Calculated properties

When H interstitial in an amorphous Ga-Sn mixed oxide (Ga:Sn = 1:1 by moles of metal) (charge -1, as a hydroxyl whose O is bonded to Ga at 1.87 Å, Ga at 1.92 Å, with the next O 1.53 Å from H) is calculated with r²SCAN (remark: a learned potential made the glass; this method's wavenumbers just missed their lab check), the harmonic O–H stretch wavenumber is 2774 cm-1, the r(O–H) is 1.013 Å and the Bader charge of the hydrogen atom is 0.60 e.

We ran PBEsol on HSE06 geometries on the Y-W pair (YHf–WHf) in monoclinic hafnium(IV) oxide (P2₁/c) (charge 0, spin 1/2, about C1 symmetry, nucleus: Hf with 7 O at 2.04 to 2.23 Å, 3.4 Å from the atom with the most spin) (remark: hardly checked against measurements for such a metal; the isotropic part lacks core polarization) and found that its A_iso(¹⁷⁷Hf) is 31.1 MHz and its axial part (A∥ − A_iso)/2 of the ¹⁷⁷Hf hyperfine tensor is 1.07 MHz.

When the band of the symmetric C-H stretch of CH3 bonded to N (2 modes per cell) at the reacting site before the step O-Hf(C5H5)(NMe2)(OH)* + H2O → O-Hf(C5H5)(OH)2* + HNMe2 (earlier: HfCp(NMe2)3 binds at O-H and loses NMe2 as HNMe2, then H2O replaces the grafted group's NMe2 with OH, releasing HNMe2) on low-cristobalite SiO₂(101) (single-silanol coverage: 4.9 nm⁻²) (1.6 nm² cell) is calculated with r²SCAN+rVV10 (remark: not checked against measurements), the infrared band strength per cell for out-of-plane polarisation is 73 km/mol.

We ran r²SCAN on an extra Br atom in amorphous Ti35Si22N43 (in one cell, at the highest saddle of the easiest endless path, with nearby atoms Ti 2.40, Ti 2.42, Ti 2.44, N 2.57, Ti 2.59, N 2.71, Ti 2.74 Å away, without zero-point energy) (remark: not checked against measurements; a saddle's energy may be too low, if the glass itself settled; for H in metallic glasses such barriers are mostly above the measured ones; a learned potential made the glass) and found that its permeability activation energy EΦ per atom referenced to Br₂(g) is 4.62 eV.

We ran r²SCAN on a Ti atom occupying a Hf lattice site (TiHf) in hafnium zirconate (HfZrO₄) (Pc) (net spin 0 μB at charge 0 and 1 μB at charge -1) (remark: this method missed its lab check) and found that its trap level Et − Ev (0/-) is 3.28 eV and its trap depth Ec − Et (0/-) is 1.19 eV.

When P-4m2 GaAlAs₂ with 6.8×10²⁰ O atoms/cm³ occupying 3.12% of the As positions (ordered alloy, periodic array of neutral dopants, at the undoped r2SCAN lattice, site symmetry m, no spin-orbit coupling) is calculated with LAK on r²SCAN geometries (remark: not checked against measurements; another form is close in energy, and other methods may prefer it), the Γ-valley energy relative to the conduction band minimum in the undoped host is 0.143 eV, the conduction valley energy at k = 0.94·M (from Γ) relative to the CBM in the undoped host is 0.248 eV and the variation with doping of Ec − E_CBM for the valley at 0.94 of the way from Γ to M is 0.030 eV.

We ran r²SCAN+rVV10 on the etch step (*Ge)GeH3 → *GeH + GeH2(g) (GeH2 leaving) on H/Ge(111) at a coverage of one H on every top-layer Ge atom (1.25 nm² cell) (remark: the saddle covers only part of the step) and found that its Ge-H distance at the transition state (a bond that the reaction forms) is 1.85 Å, its germanium–hydrogen separation in the transition state for the bond that breaks is 1.72 Å, its scissile Ge–Ge bond length in the transition-state geometry is 2.53 Å and its lower bound on the imaginary frequency of the transition state is 219 cm-1.

When a silicon vacancy close to the Si(111)/Si₃N₄ interface (3.7 Å into the Si from interface 1, at a site bonded to 4 Si) is calculated with HSE (remark: one site in one model; the defect moves or rebonds away from this site; this method missed its lab check), the trap energy ET − EV for the 0/-1 transition, referenced to the Si valence band is 0.92 eV, the depth of the (0/-1) transition level below the Si conduction band edge is 0.21 eV, the thermodynamic transition level ε(0/-1) relative to the valence band maximum of amorphous Si₃N₄ is 2.38 eV and the trap level (0/-1) below EC of a-Si₃N₄ is 2.06 eV.